First-principles data

La3Ga3Ge [Imm2], neutral V(Ge) center, pure-element reservoirs, 35-atom supercell by DFT-PBEsol → formation enthalpy 2.56 eV
Mg2YSnN [P4/mmm], neutral C(i) center, pure-element reservoirs, 30-atom supercell by r2SCAN+D3(BJ)+SOC (remark: doubtful: it includes the strain energy of another functional's geometry) → formation enthalpy 2.42 eV
HfIr6Si4 [P-6m2], neutral Hf-on-Ir antisite (12-fold site), 33-atom cell, from the pure elements by DFT-PBEsol → formation enthalpy 1.71 eV
Ca2Ir2GaSi [P4mm], neutral Ir(Ca) center (8-fold site), pure-element reservoirs, 24-atom supercell by DFT-r2SCAN → formation enthalpy 2.76 eV
cerium monoxide (CeO) [Fm-3m], neutral V(O) center, 32-atom cell, Ce-rich growth conditions by SevenNet-l3i5 (machine-learned potential) → formation enthalpy 0.93 eV
iodine chloride (ICl) [Cm], neutral I(Cl) center (1-fold site), 32-atom cell, I-rich growth conditions by DFT (LDA) (remark: doubtful: it includes the strain energy of another functional's geometry) → formation enthalpy -0.92 eV
ordered Mg0.5Hg0.5Se [I-42d], neutral V(Mg) center, pure-element reservoirs, 32-atom supercell by r2SCAN+rVV10+SOC (remark: doubtful: it includes the strain energy of another functional's geometry) → formation enthalpy 5.07 eV
RbMnSe2 [I-4m2], neutral Rb vacancy, 36-atom cell, from the pure elements by DFT-PBEsol → formation enthalpy 2.35 eV
FeNi7 [P4/mmm], neutral Fe-on-Ni antisite (site 3 of 3), 32-atom cell, Ni-rich by SevenNet-0 (machine-learned potential) → formation enthalpy 0.02 eV
Zr3ZnIn2 [P4/mmm], neutral O(i) center, pure-element reservoirs, 24-atom supercell by DFT-r2SCAN → formation enthalpy -3.61 eV
CaPd4Al6 [P-6m2], neutral Pd-on-Al antisite (12-fold site), 33-atom cell, from the pure elements by DFT-HSE06 (remark: doubtful: it includes the strain energy of another functional's geometry) → formation enthalpy 0.31 eV
Mg5Pt6Ni [Immm], neutral V(Mg) center (site 3 of 3), pure-element reservoirs, 36-atom supercell by DFT-r2SCAN → formation enthalpy 2.71 eV
ZrV4W [F-43m], neutral vanadium-on-W antisite, pure-element reservoirs, 24-atom supercell by DFT-PBEsol → formation enthalpy 0.72 eV
Ga4Al3P3As4 [R3m], neutral P(i) center, pure-element reservoirs, 42-atom supercell by PET-OMat-S (machine-learned potential) → formation enthalpy 2.63 eV
Zr4TaNb3N8 [Amm2], neutral V(Nb) center (site 1 of 3), pure-element reservoirs, 32-atom supercell by DFT-HSE06 (remark: doubtful: it includes the strain energy of another functional's geometry) → formation enthalpy 2.20 eV
CuZn15 [P-6m2], neutral V(Zn) center (site 3 of 5), 48-atom cell, Zn-rich growth conditions by DFT-r2SCAN → formation enthalpy 0.12 eV